compound, system, functional, remark, energy of mixing from Ga2SeS and Ga2SeTe as such sheets [meV/atom]
Ga6Se3TeS2, ultrathin sheet, DFT (r2SCAN), doubtful: the cell and its end members may not have kept one structure, -10.10